## hexagonal In2O (P63mc, #186)
r2SCAN+rVV10 results
volume: 19 Å3/atom

## tetragonal CuPd2Sc (P4/mmm, #123)
DFT-PBEsol results
remark: without LO-TO splitting
top zone-centre optical mode: 237 cm⁻¹

## triclinic As2P2SiSnZn2 (P1, #1)
DD-r2SCANH results
computed VBM–CBM gap: 1.8 eV

## rhombohedral Mg3Nb2 (R-3m, #166)
SevenNet-l3i5 (machine-learned potential) results
softest optical mode frequency at q = 0 (negative if unstable): -50.91 cm⁻¹

## In4As2PSb (I-4)
DFT-PBEsol results
volume: 29 Å3/atom

## rhombohedral Br6CaInNaSr (R3, #146), keeping the NaCaCdInBr6 lattice
DFT-HSE06 results
computed lowest direct bandgap: 3.942 eV

## trigonal Co2Ge2TiZn (P-3m1, #164)
DFT-HSE06 results
computed VBM–CBM gap: 0.0 eV

## trigonal Ga2NP (P3m1, #156)
DFT-PBEsol results
remark: doubtful
phonon-limited basal-plane resistivity at room temperature: 48.21 μΩ cm
c-axis ρe-ph at room temperature: 66.74 μΩ cm
total EPC strength λ: 0.194
electronic mean free path at room temperature: 21.01 nm

## tetragonal MnNa2S4Sn (I-4, #82), ε_biax = +1% in the (001) plane
DFT-PBEsol results
remark: doubtful: it relaxed to a cell whose proportions differ from the given one's by over 8%
net magnetization: 0.0 Bohr magnetons per atom

## orthorhombic Ag2FeS4Si (Fmm2, #42)
DFT-r2SCAN results
volume: 21 Å3/atom

## Ba2RuInO6 (Fm-3m), +1.5% biaxial strain in the (111) plane, other dimensions held
DFT-PBEsol results
remark: not the ground state
softest optical mode frequency at q = 0 (negative if unstable): -60.24 cm⁻¹

## monoclinic Br4C6O6Ru2 (C2/m, #12), pressurized to 2 GPa
r2SCAN+D3(BJ) results
softest optical mode frequency at q = 0 (negative if unstable): 38.74 cm⁻¹

## rhombohedral CdO2Sr (R-3m, #166)
DFT-HSE06 results
computed VBM–CBM gap: 3.1 eV

## orthorhombic Cl3NaSn (Cmc21, #36)
DFT (LDA) results
computed VBM–CBM gap: 2.3 eV

## orthorhombic Al4AuRhY2 (Amm2, #38)
DFT-PBEsol results
Debye temperature (elastic): 361.4 K

## body-centered cubic K, ε_biax = +2% in the (001) plane, all other strains zero
r2SCAN+rVV10 results
average DOS within approximately ±0.2 eV of the Fermi level: 0.712 states/eV per atom
mean Fermi velocity ⟨vF⟩: 8.884 10⁵ m/s
E_strain: 1.315 meV/atom
average in-plane stress (tensile positive): 0.142 GPa

## L10 IrV, ε_biax = +0.5% in the (100) plane
MACE-MPA-0 (machine-learned potential) results
remark: without LO-TO splitting
top zone-centre optical mode: 211 cm⁻¹

## NbIrCo (P63/mmc)
DFT-PBEsol results
average DOS within approximately ±0.2 eV of the Fermi level: 0.772 states/eV per atom
isotropic shear modulus μ (Hill approximation): 127.5 GPa
modulus of elasticity (Hill average): 333.6 GPa
elastic constant C11: 482.0 GPa
elastic constant C12: 240.6 GPa
elastic constant C13: 154.9 GPa

## cubic HfWZn4 (F-43m, #216)
PET-OMat-S (machine-learned potential) results
volume: 15 Å3/atom

## NiAs-type MgS (P63/mmc)
HSE06+BSE results
n at 589 nm including e–h interaction: 2.507
experiment: MgS (B1, Fm-3m): refractive index 2.271 (at 589 nm)

## tetragonal AgAuCuIn (I-4m2, #119)
r2SCAN+rVV10 results
average DOS within approximately ±0.2 eV of the Fermi level: 0.292 states/eV per atom
mean Fermi velocity ⟨vF⟩: 11.90 10⁵ m/s

## orthorhombic In2La3 (Immm, #71)
DFT (LDA) results
average DOS within approximately ±0.2 eV of the Fermi level: 0.978 states/eV per atom

## orthorhombic Eu2Pd3 (Immm, #71)
BEEF-vdW results
computed VBM–CBM gap: 0.0 eV

## tetragonal PdTi2W (P4/mmm, #123)
MACE-MPA-0 (machine-learned potential) results
isotropic shear modulus μ (Hill approximation): 62.46 GPa
modulus of elasticity (Hill average): 165.7 GPa
elastic constant C11: 230.4 GPa
elastic constant C12: 118.0 GPa
elastic constant C13: 117.0 GPa
elastic constant C33: 267.1 GPa

## monoclinic ordered Rb0.5K0.5O3 (C2/m, #12)
SG4 results
volume: 18 Å3/atom

## zinc-blende ZnSe (F-43m), +0.75% uniaxial strain along [110]
Stillinger-Weber (force field) results
E_strain: 0.299 meV/atom
longitudinal stress in uniaxial tension (+) or compression (−): 0.545 GPa

## Cd3Pt6CoNi2 (C2/m)
DFT-HSE06 results
net magnetization: 0.4 Bohr magnetons per atom

## tetragonal ordered In0.25Al0.75P (P-4m2, #115), pressurized to 2 GPa
DFT-PBEsol results
remark: without LO-TO splitting
top zone-centre optical mode: 461 cm⁻¹

## cubic CuInTiZn (F-43m, #216)
DFT-HSE06 results
volume: 16 Å3/atom

## rhombohedral AgCo3NbNi (R3m, #160), ε_biax = +1.5% in the (0001) plane, all other strains zero
CHGNet 0.3.0 (machine-learned potential) results
softest optical mode frequency at q = 0 (negative if unstable): -64.11 cm⁻¹

## AuPO4 (C2/c)
r2SCANh results
computed lowest direct bandgap: 3.084 eV

## L12 Pt3Zr, ε_biax = +1.5% in the (001) plane, all other strains zero
EAM (force field) results
E_strain: 6.434 meV/atom
average in-plane stress (tensile positive): 3.789 GPa